First-principles data

When the reaction Si2H6* → SiH3SiH2* + H* on Si-terminated C54-TiSi2(111) precovered with 5.9 I per nm² (1.36 nm² cell) is calculated with rev-vdW-DF2 (remark: this method missed its lab check on clean surfaces' barriers; the layer has a lower arrangement that the search missed; the surface itself rearranges; the layer rearranges into a higher form than its reference, and a lower one may exist; it binds differently on the clean surface), the ETS(covered) − ETS(clean), both relative to the gas phase is 0.77 eV.
We ran r²SCAN+rVV10//rev-vdW-DF2 on the reaction SiH2I2* → SiH2I* + I* on Si-terminated NbSi2(10-12) precovered with 5.2 I per nm² (1.53 nm² cell) (remark: the same calculation in rev-vdW-DF2 missed its lab check on clean surfaces' barriers; a lower path, on which other bonds change too, may exist; it binds differently on the clean surface) and found that its ETS(covered) − ETS(clean), both relative to the gas phase is 2.12 eV.